DFT results

ordered Ta2.5Nb2.5Ru (P2/m, monoclinic), (1,1) superlattice
functional: SCAN
density of electronic states g(E) within roughly 0.4 eV on either side of the Fermi level: 0.711 states/eV per atom

Hf2InC (R-3m, rhombohedral)
functional: rMS-RPBEl
density of electronic states g(E) within roughly 0.4 eV on either side of the Fermi level: 0.266 states/eV per atom

Ca2Pt2Cd (Immm, orthorhombic)
functional: PBEsol
density of electronic states g(E) within roughly 0.4 eV on either side of the Fermi level: 0.405 states/eV per atom

Ti3Ag3Pt2 (R-3m, rhombohedral), (2,2) superlattice
functional: r2SCAN
remark: doubtful
density of electronic states g(E) within roughly 0.4 eV on either side of the Fermi level: 0.895 states/eV per atom

ordered Cd0.5Hg0.5Te (P4/mmm, tetragonal), (1,1) superlattice
functional: AM05
density of electronic states g(E) within roughly 0.4 eV on either side of the Fermi level: 0.434 states/eV per atom

Sr3Pb3Sn2O2 (R-3m, rhombohedral), (1,1) superlattice
functional: mTASK
density of electronic states g(E) within roughly 0.4 eV on either side of the Fermi level: 0.201 states/eV per atom

PdPtSe4 (P21/c), 1 + 1 superlattice
functional: PBEsol
density of electronic states g(E) within roughly 0.4 eV on either side of the Fermi level: 0.578 states/eV per atom

Ca2Eu2As2O (Cmm2, orthorhombic), (2,2) superlattice
functional: PBEsol
density of electronic states g(E) within roughly 0.4 eV on either side of the Fermi level: 1.444 states/eV per atom
spin polarization around the Fermi energy: 97.93 %
highest spin moment of any atom: 6.773 μB

U2CuNiP4 (P-4m2, tetragonal), (1,1) superlattice
functional: PBEsol
density of electronic states g(E) within roughly 0.4 eV on either side of the Fermi level: 1.301 states/eV per atom
spin polarization around the Fermi energy: 62.38 %
highest spin moment of any atom: 1.366 μB

A15 Nb3Te
functional: PBEsol
density of electronic states g(E) within roughly 0.4 eV on either side of the Fermi level: 0.512 states/eV per atom

AgCd5 (P4/mmm, tetragonal)
functional: r2SCAN
density of electronic states g(E) within roughly 0.4 eV on either side of the Fermi level: 0.344 states/eV per atom

AgPtB (P-3m1, trigonal), (4,4) superlattice
functional: r2SCAN
density of electronic states g(E) within roughly 0.4 eV on either side of the Fermi level: 0.369 states/eV per atom